First-principles data

Crystal  Case  Theory  Remark  ε(+3/0) − E_VBM, 4H-SiC [eV]
H-decorated V_Si near the SiO2/polar-face 4H-SiC interface  0.7 Å inside 4H-SiC from interface 1, SiO2/4H-SiC on the (0001) Si face  TASK  one site in one model; the passivant doesn't stay bonded at the defect; the defect moves or rebonds away from this site; includes a wider rearrangement of the stack; its depth differs with its charge; the same calculation in HSE06 missed its lab check  0.42